DFT results

| crystal | system | functional | remark | result |
|---|---|---|---|---|
| In-substituted rutile TiO₂ (12-f.u. supercell, 2 In_Ti, 1 oxygen vacancy) | lowest in energy of the configurations tested, no applied stress, space group Pm | DFT-PBEsol | not checked against measurements; the rutile cell can't hold a distortion that may lower it | lowest zone-center optical phonon (35-atom cell, no LO-TO splitting) 71 cm-1; highest zone-center optical phonon (35-atom cell, no LO-TO splitting) 832 cm-1 |
| LaAlO₃ (perovskite) | (001)-oriented film under -1% biaxial strain, space group I4/mcm | DFT-PBEsol | not checked against measurements | lowest zone-center optical phonon (20-atom cell, no LO-TO splitting) 39 cm-1; highest zone-center optical phonon (20-atom cell, no LO-TO splitting) 764 cm-1 |
| 8-formula-unit SrTiO₃ perovskite supercell with 4 Ca substituted for Sr | one quasi-random cell, stress-free, space group Pmm2 | DFT-PBEsol | not checked against measurements | lowest zone-center optical phonon (40-atom cell, no LO-TO splitting) 42 cm-1; highest zone-center optical phonon (40-atom cell, no LO-TO splitting) 814 cm-1 |
| anatase-type TiO₂ containing 2 oxygen vacancies and 2 Ti-site Sr for every 8 formula units | stress-free P1̄ cell, most stable atomic arrangement found | DFT-PBEsol | not checked against measurements; the anatase cell is probably only metastable; the anatase cell is partly reconstructed | lowest zone-center optical phonon (22-atom cell, no LO-TO splitting) 43 cm-1; highest zone-center optical phonon (22-atom cell, no LO-TO splitting) 911 cm-1 |
| CaHfO₃ (perovskite) | (111)-oriented film under +2% biaxial strain, space group P21/c | DFT-PBEsol | not checked against measurements | lowest zone-center optical phonon (20-atom cell, no LO-TO splitting) 81 cm-1; highest zone-center optical phonon (20-atom cell, no LO-TO splitting) 777 cm-1 |
| TiO₂ (anatase) | (001) epilayer at 50% of the pseudomorphic strain on LaNiO₃, SG I41/amd | DFT-PBEsol | not checked against measurements | lowest zone-center optical phonon (24-atom cell, no LO-TO splitting) 68 cm-1; highest zone-center optical phonon (24-atom cell, no LO-TO splitting) 801 cm-1 |
| TiO₂ (anatase, 16 f.u.) with Sc on 1 of the Ti sites and 1 H in interstitial positions | lowest in energy of the configurations tested, no applied stress, space group Pm | DFT-PBEsol | not checked against measurements | lowest zone-center optical phonon (49-atom cell, no LO-TO splitting) 63 cm-1; highest zone-center optical phonon (49-atom cell, no LO-TO splitting) 3394 cm-1 |
| CaTiO₃ (perovskite) | (001)-oriented Pm film, misfit strain um = -2% | DFT-PBEsol | not checked against measurements | lowest zone-center optical phonon (20-atom cell, no LO-TO splitting) 124 cm-1; highest zone-center optical phonon (20-atom cell, no LO-TO splitting) 824 cm-1 |
| Ti-site co-substituted SrTiO₃ perovskite (1 Zn + 2 Nb, 8-f.u. cell) | most stable arrangement identified, P1 cell fully relaxed at 0 GPa | DFT-PBEsol | not checked against measurements; functionals give different space groups | lowest zone-center optical phonon (40-atom cell, no LO-TO splitting) 30 cm-1; highest zone-center optical phonon (40-atom cell, no LO-TO splitting) 823 cm-1 |
| Be-substituted rocksalt MgO (4 Be_Mg per 16-f.u. cell) | single quasirandom cell, (001) film, biaxial strain ε∥ = +1%, SG P1 | DFT-PBEsol | not checked against measurements | lowest zone-center optical phonon (32-atom cell, no LO-TO splitting) 162 cm-1; highest zone-center optical phonon (32-atom cell, no LO-TO splitting) 943 cm-1 |
| Be-substituted rocksalt MgO (2 Be_Mg per 16-f.u. cell) | single quasirandom cell, (001) film, biaxial strain ε∥ = -2%, SG P1 | DFT-PBEsol | not checked against measurements | lowest zone-center optical phonon (32-atom cell, no LO-TO splitting) 193 cm-1; highest zone-center optical phonon (32-atom cell, no LO-TO splitting) 816 cm-1 |
| rutile TiO₂ with 1 Be_Ti and 2 H_i per 16-f.u. cell | most stable arrangement identified, P1 cell fully relaxed at 0 GPa | DFT-PBEsol | not checked against measurements; the rutile cell is partly reconstructed; the rutile cell can't hold a distortion that may lower it | lowest zone-center optical phonon (50-atom cell, no LO-TO splitting) 63 cm-1; highest zone-center optical phonon (50-atom cell, no LO-TO splitting) 3232 cm-1 |
| 8-formula-unit perovskite SrHfO₃ cell containing 1 Y in place of Hf and 1 H on interstitial sites | most stable arrangement identified, P1 cell fully relaxed at 0 GPa | DFT-PBEsol | not checked against measurements | lowest zone-center optical phonon (41-atom cell, no LO-TO splitting) 58 cm-1; highest zone-center optical phonon (41-atom cell, no LO-TO splitting) 2709 cm-1 |
| rutile TiO₂ | (001)-oriented film under +3% biaxial strain, space group I4̄ | DFT-PBEsol | not checked against measurements | lowest zone-center optical phonon (24-atom cell, no LO-TO splitting) 44 cm-1; highest zone-center optical phonon (24-atom cell, no LO-TO splitting) 766 cm-1 |
| anatase TiO2 with 1 Hf for Ti in 8 formula units | (101) film at -2% biaxial strain, space group Cm | DFT-PBEsol | not checked against measurements | lowest zone-center optical phonon (24-atom cell, no LO-TO splitting) 53 cm-1; highest zone-center optical phonon (24-atom cell, no LO-TO splitting) 860 cm-1 |
| RP-type layered perovskite Sr₃Ti₂O₇ | (001) film at +3% biaxial strain, space group Cmc21 | DFT-PBEsol | not checked against measurements | lowest zone-center optical phonon (24-atom cell, no LO-TO splitting) 79 cm-1; highest zone-center optical phonon (24-atom cell, no LO-TO splitting) 772 cm-1 |
| rutile TiO2 | (110) film strained 25% of the way to the lattice of RuO2, space group Cmm2 | DFT-PBEsol | not checked against measurements; its symmetry isn't settled; a negative frequency is imaginary | lowest zone-center optical phonon (24-atom cell, no LO-TO splitting) -8 cm-1; highest zone-center optical phonon (24-atom cell, no LO-TO splitting) 799 cm-1 |
| SrTiO₃ (perovskite) | (001) epitaxy on SrRuO₃, misfit fully accommodated elastically, film symmetry Cc | DFT-PBEsol | not checked against measurements; its symmetry isn't settled | lowest zone-center optical phonon (20-atom cell, no LO-TO splitting) 20 cm-1; highest zone-center optical phonon (20-atom cell, no LO-TO splitting) 821 cm-1 |
| 4-formula-unit SrTiO₃ perovskite supercell with 3 Ba substituted for Sr | lowest arrangement found, (001) film at -2% biaxial strain, space group P4mm | DFT-PBEsol | not checked against measurements; for one orientation of the dopants | lowest zone-center optical phonon (20-atom cell, no LO-TO splitting) 99 cm-1; highest zone-center optical phonon (20-atom cell, no LO-TO splitting) 802 cm-1 |
| Ti-site co-substituted CaTiO₃ perovskite (1 Sc + 1 Nb, 8-f.u. cell) | most stable arrangement identified, P1 cell fully relaxed at 0 GPa | DFT-PBEsol | not checked against measurements | lowest zone-center optical phonon (40-atom cell, no LO-TO splitting) 56 cm-1; highest zone-center optical phonon (40-atom cell, no LO-TO splitting) 812 cm-1 |
| rock-salt MgO with 2 Be for Mg in 16 formula units | one quasi-random cell, (111) film clamped to the lattice of NbN, space group P1 | DFT-PBEsol | not checked against measurements | lowest zone-center optical phonon (32-atom cell, no LO-TO splitting) 154 cm-1; highest zone-center optical phonon (32-atom cell, no LO-TO splitting) 876 cm-1 |
| rutile TiO₂ with 3 Ga substituting for Ti and 1 Ga interstitial per 12 formula units | most stable arrangement identified, P1 cell fully relaxed at 0 GPa | DFT-PBEsol | not checked against measurements; the rutile cell can't hold a distortion that may lower it | lowest zone-center optical phonon (37-atom cell, no LO-TO splitting) 71 cm-1; highest zone-center optical phonon (37-atom cell, no LO-TO splitting) 792 cm-1 |
| a (100) superlattice of rutile TiO2 and SiO2 | 3 and 3 cation planes in turn, stress-free, space group P2/m | DFT-PBEsol | not checked against measurements | lowest zone-center optical phonon (36-atom cell, no LO-TO splitting) 105 cm-1; highest zone-center optical phonon (36-atom cell, no LO-TO splitting) 900 cm-1 |
| anatase TiO2 with 2 Lu for Ti and 1 O vacancy in 12 formula units | lowest arrangement found, stress-free, space group P1 | DFT-PBEsol | not checked against measurements | lowest zone-center optical phonon (35-atom cell, no LO-TO splitting) 67 cm-1; highest zone-center optical phonon (35-atom cell, no LO-TO splitting) 866 cm-1 |
| SrTiO₃ (perovskite) | (001) film clamped to the lattice of SrMoO3, space group Ima2 | DFT-PBEsol | not checked against measurements | lowest zone-center optical phonon (20-atom cell, no LO-TO splitting) 45 cm-1; highest zone-center optical phonon (20-atom cell, no LO-TO splitting) 810 cm-1 |
| superlattice built from repeated rutile TiO₂/ZrO₂ (001) bilayers | 3 and 3 cation planes in turn, stress-free, space group Amm2 | DFT-PBEsol | not checked against measurements | lowest zone-center optical phonon (36-atom cell, no LO-TO splitting) 20 cm-1; highest zone-center optical phonon (36-atom cell, no LO-TO splitting) 786 cm-1 |
| Ga-substituted rutile TiO₂ (8-f.u. supercell, 2 Ga_Ti, 1 oxygen vacancy) | (001) epilayer, +2% biaxial strain, most stable atomic arrangement identified, sp. gr. P1 | DFT-PBEsol | not checked against measurements | lowest zone-center optical phonon (23-atom cell, no LO-TO splitting) 59 cm-1; highest zone-center optical phonon (23-atom cell, no LO-TO splitting) 838 cm-1 |
| TiO₂:Sc,Cl (rutile, 1 Sc_Ti + 1 Cl_O in 8 f.u.) | lowest-energy configuration in the search, zero-stress geometry, symmetry Cm | DFT-PBEsol | not checked against measurements | lowest zone-center optical phonon (24-atom cell, no LO-TO splitting) 67 cm-1; highest zone-center optical phonon (24-atom cell, no LO-TO splitting) 790 cm-1 |